DFT results

| Compound | System | Functional | Remark | Result |
|---|---|---|---|---|
| Cl substituting for Si at the Σ5 (310)[001] symmetric tilt grain boundary in fluorite CoSi2 | solute coverage of 1.12 nm⁻² | PBEsol + Landauer transport | the same calculation in r2SCAN missed its lab check on pure metals' clean boundaries; a lower structure may exist; may not be converged | ΔγGB (specific resistance change from the clean GB) 0.37 fΩ m²; resistance-area product 2.60 fΩ m²; mean electron reflectance 67.8 %; Landauer conductance divided by cross-sectional area 0.2606 ×10¹⁵ S/m² |
| reaction Ni(tmeda)Cl2(g) + H2(g) → Ni(s) + tmeda(g) + 2 HCl(g) | tmeda: tetramethylethylenediamine | ωB97M(2) with measured sublimation enthalpies | the same calculation in ωB97M-V missed its lab check | enthalpy change of the reaction at 298 K 1.45 eV |